{"compound": "NbCoB", "space_group": "P-62m", "method": "r2SCAN", "density [g cm⁻³]": 8.19, "decomposition energy ΔE_d (compound minus competing phases) [meV atom⁻¹]": 9, "E_coh [eV/atom]": 6.34, "electronic density of states at the Fermi level N(E_F) [per eV per atom]": 0.34}
{"compound": "UB2N", "space_group": "R-3m", "method": "r2SCAN", "E_form [eV/atom]": -0.82}
{"compound": "Cs2KFeF6 double perovskite", "method": "HSE06", "largest site-resolved magnetic moment [Bohr magnetons]": 4.13, "μ_0M_s [T]": 0.31, "energetic preference for ferromagnetism over the lowest-lying alternative ordering [meV per magnetic atom]": 0.0}
{"compound": "V2ON", "space_group": "R-3m", "method": "PBE", "net spin moment [μ_B/atom]": 0.00}
{"compound": "WMoNi2P4 (tungsten molybdenum nickel phosphide)", "space_group": "#187", "method": "r2SCAN", "cell volume per atom [A^3/atom]": 13.4}
{"compound": "UNiAs", "space_group": "P63/mmc", "method": "r2SCAN", "net spin moment [μ_B/atom]": 0.86}
{"compound": "Li3CrMnP2", "space_group": "Pccm", "method": "r2SCAN", "density [g cm⁻³]": 3.16, "decomposition energy ΔE_d (compound minus competing phases) [meV atom⁻¹]": 43, "E_coh [eV/atom]": 3.25}
{"compound": "RbFe(CO3)2", "space_group": "R-3m", "method": "r2SCAN", "cell volume per atom [A^3/atom]": 12.7}